Simulation summary

## Rh3IrO8 in C2/m, Al substituting for Rh (site 1 of 2), 1 in 6
PBE results
cell parameter a: 9.039 angstrom
lattice constant b: 6.196 angstrom
lattice constant c: 4.522 angstrom
mean distance between the dopant and its 6 nearest neighbours: 1.929 angstrom
relative change in volume per atom: -1.599 %

## SnSi<sub>5</sub> in P3m1, #156, (11-20) surface plane, H-terminated 4.0 Å slab
r²SCAN results
calculated minimum direct band gap: 2.317 eV